Calculated properties

crystal  symmetry  method  calculated band gap [eV]
CrIr2Te4  C2/m  HSE12s  0.00